Within HSE06 on r²SCAN geometries, an In atom (neighbours O at 2.10, 2.17, 2.19 and 2.20 Å; H at 1.75 Å; nearest metal Ga at 2.95 Å; 1.75 Å from the defect) at interstitial H (charge -1; as H on metal; nearest metals In at 1.7 Å, Ga at 2.8 Å, Ga at 3.5 Å and Zn at 3.7 Å) in InGaZnO4 (amorphous, low density, 4.75 g/cm³) (remark: such values missed their lab check, which had only other elements; a learned potential made the glass; usually not the lowest form at this charge) is found to have a quadrupole coupling C_Q of ¹¹⁵In of 484 MHz and a field-gradient asymmetry η of 0.71.